DFT results

r²SCAN gives Y at the Σ5 (310)[001] symmetric tilt grain boundary in fcc Cu (one solute atom per 0.81 nm²) (remark: not checked against measurements) a surface segregation energy from a substitutional site in bulk Cu, solute at its most stable site on either fracture surface (negative if bound) of -2.00 eV.